DFT results

Task: estimate the r2SCAN result for orthorhombic Mn<sub>2</sub>YGeN (No. 63).
Answer: volume per atom 15.0 Å^3/atom

Task: estimate the r2SCAN result for Sc$_5$Pt$_4$Al (P4/mmm).
Answer: volume per atom 18.1 Å^3/atom

Q: What does r2SCAN give for YFeCo$_2$ (R$\bar{3}$m)?
A: The volume per atom is 14.9 Å^3/atom.

Task: estimate the r2SCAN result for Zr$_2$Mn$_5$B$_4$ (Fmmm).
Answer: volume per atom 11.5 Å^3/atom

Task: estimate the r2SCAN result for Cs$_2$TiPo$_3$O$_{12}$ (R$\bar{3}$m).
Answer: volume per atom 16.5 Å^3/atom

Q: What does r2SCAN give for Y$_3$Co$_2$Al$_5$ (P4/mbm)?
A: The volume per atom is 18.6 Å^3/atom.

Task: estimate the r2SCAN result for Mg$_2$Pt$_3$Si$_5$ (Cmc2$_1$).
Answer: volume per atom 15.7 Å^3/atom

Task: estimate the r2SCAN+rVV10 result for C$_{16}$H$_{12}$Cl$_2$OS (P2$_1$).
Answer: volume per atom 10.6 Å^3/atom

Q: What does r2SCAN give for Zr$_3$Ir$_2$CuGa$_2$Al (Amm2)?
A: The volume per atom is 16.9 Å^3/atom.

Q: What does r2SCAN give for BaPt$_2$GaGe (P4/nmm)?
A: The volume per atom is 21.0 Å^3/atom.

Q: What does r2SCAN+rVV10 give for NiFeSe4 (C2/m)?
A: The volume per atom is 18.6 Å^3/atom.

Task: estimate the r2SCAN result for Zr2Ta4Zn3C3 (C2/c).
Answer: volume per atom 14.8 Å^3/atom

Task: estimate the r2SCAN result for Ti$_4$In$_3$ (P6$_3$/m).
Answer: volume per atom 19.2 Å^3/atom

Q: What does r2SCAN give for YAuIn$_2$ (P4/mmm)?
A: The volume per atom is 22.7 Å^3/atom.

Q: What does r2SCAN give for ScMnPdPt (F$\bar{4}$3m)?
A: The volume per atom is 16.4 Å^3/atom.

Q: What does r2SCAN give for Pa$_3$Cu$_2$Si$_4$ (C2/m)?
A: The volume per atom is 18.4 Å^3/atom.

Task: estimate the r2SCAN+U+rVV10 result for Cs$_2$CoBr$_2$F$_2$ (C2/m).
Answer: volume per atom 26.9 Å^3/atom

Task: estimate the r2SCAN result for Hf$_4$Co$_7$Ge$_6$ (Im$\bar{3}$m).
Answer: volume per atom 14.0 Å^3/atom

Task: estimate the r2SCAN result for WMo (Imma).
Answer: volume per atom 15.8 Å^3/atom

Q: What does r2SCAN give for RaZn(CO$_3$)F$_2$ (P6$_3$/m)?
A: The volume per atom is 13.2 Å^3/atom.

Q: What does r2SCAN give for CoBiAs (P21/c)?
A: The volume per atom is 18.9 Å^3/atom.

Task: estimate the r2SCAN+rVV10 result for NaIn2UBr8 (P2/m).
Answer: volume per atom 33.2 Å^3/atom

Task: estimate the r2SCAN+rVV10 result for Ca$_8$Bi$_5$Te (I$\bar{4}$).
Answer: volume per atom 31.3 Å^3/atom

Task: estimate the r2SCAN+rVV10 result for RbCu$_2$AuS$_2$ (C2/m).
Answer: volume per atom 24.5 Å^3/atom